Computed values

ordered In0.5Ga0.25Al0.25Sb [P3m1]
functional: BEEF-vdW
density of states within about 0.2 eV of the Fermi level: 0.038 states/eV per atom